| Compound | Space group | Method | Result |
|---|---|---|---|
| thallium metaborate | P4<sub>1</sub> | DFT (r2SCAN) | E<sub>form</sub> -2.0 eV atom⁻¹ |
| Ca<sub>3</sub>RhO<sub>6</sub> (calcium rhodium oxide) | R-3 | DFT (r2SCAN) | calculated E<sub>g</sub> 0.8 eV |
| Mg2OSe | Pmmn | GW (G0W0@r2SCAN) | calculated E<sub>g</sub> 4.5 eV |
| Sr12Zn5In | Immm | DFT (r2SCAN) | d<sub>NN</sub>(Zn–Zn) 2.54 angstrom; minimum strontium–zinc bond distance d<sub>min</sub> 3.31 angstrom; minimum strontium–indium bond distance d<sub>min</sub> 3.61 angstrom |